Mn3Co8Si5 [Pm-3m]
functional: r²SCAN
lowest plasmon energy: 21.43 eV

Pd₃Te₄ [C2/m]
functional: r²SCAN
lowest plasmon energy: 17.33 eV

Ti6Ir7Al16 [Fm-3m]
functional: r²SCAN
lowest plasmon energy: 19.41 eV

Fe₂As [P4/nmm]
functional: r²SCAN
lowest plasmon energy: 18.25 eV

AlCuNi₂ [P4/mmm]
functional: r²SCAN
lowest plasmon energy: 16.53 eV

InRhHf₄ [P4/mmm]
functional: r²SCAN
lowest plasmon energy: 13.25 eV
width of the hyperbolic region: 0.00 eV

orthorhombic RuMoP
functional: r²SCAN
lowest plasmon energy: 23.90 eV
width of the hyperbolic region: 0.00 eV

AgYbGe [P-62m]
functional: r²SCAN
lowest plasmon energy: 14.27 eV
width of the hyperbolic region: 0.00 eV

Ru₂TbP₂ [I4/mmm]
functional: r²SCAN
lowest plasmon energy: 18.31 eV
width of the hyperbolic region: 0.00 eV

Hg₃Dy [P6₃/mmc]
functional: r²SCAN
lowest plasmon energy: 9.34 eV

RuWTa₃ [Cmcm]
functional: r²SCAN
lowest plasmon energy: 15.57 eV
width of the hyperbolic region: 0.00 eV

Ti₈ON₃ [C2/m]
functional: r²SCAN
lowest plasmon energy: 12.61 eV
width of the hyperbolic region: 0.00 eV

B2 GaCo
functional: r²SCAN
lowest plasmon energy: 18.52 eV

InNb₆Sb [Pm-3]
functional: r²SCAN
lowest plasmon energy: 19.18 eV

Rh₂CeSi [Cmcm]
functional: r²SCAN
lowest plasmon energy: 14.43 eV
width of the hyperbolic region: 0.00 eV

Pt2B [P63/mmc]
functional: r²SCAN
lowest plasmon energy: 23.88 eV

ZrCoRuSn [F-43m]
functional: r²SCAN
lowest plasmon energy: 16.06 eV

Rh₃CaGe₂ [P6/mmm]
functional: r²SCAN
lowest plasmon energy: 12.91 eV
width of the hyperbolic region: 0.00 eV

Ni₂LaGe₂ [I4/mmm]
functional: r²SCAN
lowest plasmon energy: 14.09 eV
width of the hyperbolic region: 0.00 eV

UCo2 [Fd-3m]
functional: r²SCAN
lowest plasmon energy: 11.74 eV

RuTmB₂ [Pnma]
functional: r²SCAN
lowest plasmon energy: 19.48 eV
width of the hyperbolic region: 0.00 eV